We ran r²SCAN+rVV10 on H2O adsorbed on a full inhibitor layer of C6H6 (bound by C6H6 → C6H5* + ½ H2; 2.7 per nm²) on bare W(110) (1.48 nm² cell) (remark: includes a rearrangement of the surface) and found that its Δμ per cell on adsorption (positive for positive end outward) is 0.02 e Å, its work function change ΔΦ on adsorption is -0.03 eV, its zero-point energy (ZPE) contribution to the adsorption energy is 0.10 eV and its entropy change upon adsorption within the harmonic approximation, T = 250 °C, p = 1 bar is -160 J/(mol K).